Simulation summary

* wurtz-stannite AgCd2GaS4: SCAN (remark: doubtful: the cell isn't fully relaxed) directionally averaged hole effective mass (harmonic mean) 0.492 m_0
* SiO2 (Ima2), +2.25% biaxial strain in the (100) plane, other dimensions held: PBEsol (remark: doubtful) directionally averaged hole effective mass (harmonic mean) 4.157 m_0
* tetragonal zirconium hafnium selenide ZrHfSe4 (P4/mmm, no. 123), in the unit cell of ZrVSe4: PBE (remark: doubtful) DOS within ~0.2 eV of E_F 0.362 states/eV per atom
* orthorhombic tantalum niobium antimonide TaNb3Sb4 (Pmm2, no. 25): PET-OMAD-S (machine-learned potential) K_0 136 GPa
* Li2CrO3 (Cc): PBEsol magnetization M 0.33 Bohr magnetons per atom
* orthorhombic magnesium cadmium sulfide MgCd3S4 (Amm2, no. 38): PBE directionally averaged hole effective mass (harmonic mean) 0.420 m_0
* orthorhombic zirconium molybdenum iron germanide ZrMo3Fe3Ge6 (Cmm2, no. 35): PBE (remark: not the ground state) ΔH_f -0.20 eV per atom
* germanium-IV: Tersoff (force field) aggregate shear-wave velocity V_S 2.560 km/s, θ_D from elastic constants 307.8 K [measured: Ge (Fd-3m): transverse speed of sound = 3.18 km/s (298 K, quasi-isotropic), Debye temperature = 374 K (pure)]
* V6AsN2 (P312): LDA atomic volume 11.8 Å³/atom
* hexagonal Nb2CO (P-6m2, no. 187): PBEsol DOS within ~0.2 eV of E_F 0.128 states/eV per atom
* monoclinic cesium bismuth oxide CsBiO2 (C2/c, no. 15): HSE06 computed E_g^dir 3.385 eV
* orthorhombic Ag3Cu3Sn2 intermetallic (Pmm2, no. 25): MACE-MPA-0 (machine-learned potential) (remark: without LO-TO splitting) maximum zone-center phonon frequency (no LO-TO splitting) 163 cm⁻¹